Calculated properties

We ran r²SCAN+rVV10 on the reaction Si-N + HF → Si-F + H-N of one molecule with one Si-N bond in Si₄O₅N₂ with an amorphous structure (attack on the Si of an SiN4 unit at one 1.62 Å bond chosen for a low saddle point, leaving N shared by 2 Si with a bridging angle of 142°) (remark: not checked against measurements; a learned potential made the glass) and found that its energy of the molecule beside the bond before it reacts (relative to the free gas and the empty glass) is -0.58 eV.